Simulation summary

| formula | symmetry | case | method | result |
|---|---|---|---|---|
| CdCl$_2$ | R-3m, #166 | ultrathin sheet, 1 monolayer | PBE+D3(BJ) | electron affinity χ 4.0 eV |
| Al$_2$AsSb(11-20) surface | R3m, #160 | 12.6 Å thick layer | GGA-PBEsol | VBM depth below vacuum 5.0 eV |
| HfTi$_3$CN$_3$ | P4/mmm, #123 | neutral vacant Hf site, 32-site supercell, all Δμ = 0 relative to the elemental phases | PET-OMAD-S (machine-learned potential) | E$_{form}$ 5.2 eV |
| AlGaAsSb | Pmm2, #25 | Te-on-Sb substitution, 1-in-8 doping, with -3% equibiaxial strain parallel to (001), a {001} plane of the underlying tetragonal lattice | SevenNet-l3i5 (machine-learned potential) | substitutional energy -0.4 eV |